| formula | system | theory | remark | shortest bond length between an O atom of the adsorbate and an Mo atom of the surface [Å] |
|---|---|---|---|---|
| hexafluoroacetylacetone (enol) adsorbed on Mo(110), with half a layer of O in threefold hollows (2×1) | coverage 0.89 per nm², intact | vdW-DF2 | at best metastable, as a reacted form is lower in r2SCAN+rVV10 | 2.16 |